DFT results

Calculations on the (211) surface plane of ScYLa2O6 (P2_1/c) with r2SCAN yield a surface energy of 1.17 J/m².
With r2SCAN, we obtain for the (112) surface plane of Zn2CuNi12V (P4/mmm) a surface energy of 2.36 J/m².
With r2SCAN, we obtain for the (001) surface of Zn2GaO2(BO3) (Pbam) (remark: may be polar) a surface energy of 1.40 J/m².
Calculations on the (100) surface plane of SnMgCaS4 (P4_122) with r2SCAN+rVV10 yield a surface energy of 0.63 J/m².
With r2SCAN, we obtain for the (01-12) surface of Mg3Sn3O6N2 (R-3m) (remark: may be polar) a surface energy of 1.88 J/m².
With r2SCAN+rVV10, we obtain for the (114) surface plane of MoCaBa2O6 (I4/m) a surface energy of 1.23 J/m².
Calculations on the (110) surface plane of CoSeS (P2_13) with r2SCAN yield a surface energy of 0.79 J/m².
Calculations on the (0001) surface of Ta3Fe4AlSb2 (P3m1) (no spin) with r2SCAN (remark: may be polar) yield a surface energy of 1.83 J/m².